Simulation summary

Crystal  Symmetry  Functional  Remark  V/N [A^3/atom]
CaPdNiAl5  Imm2  DFT-r2SCAN  -  17.4
InAl4As4Sb  Cm  optPBE-vdW  -  26.2
Ti2Co3NiSi2Ge2  C2  PET-OMat-S (machine-learned potential)  -  13.5
HfZr3Ta4Nb4  Cm  PET-OMat-S (machine-learned potential)  -  19.6
SnGeO3  P21/c  rVV10  -  17.4
Ta3C2  R-3c  DFT-PBEsol  -  12.6
Ti8MnWCo2  C2/m  DFT-HSE06  -  14.7
Ca4FeMnNiC5  Cm  DFT-HSE06  doubtful  16.9
YNbN2O  Ima2  MACE-MPA-0+D3(BJ) (machine-learned potential)  -  12.6
RaPo  Fm-3m  PET-MAD-S 1.6 (machine-learned potential)  -  49.8
MgCdZn4S6  Cm  DFT-PBEsol  -  20.6
Cs4MgP2  R-3m  DFT-r2SCAN  -  46.4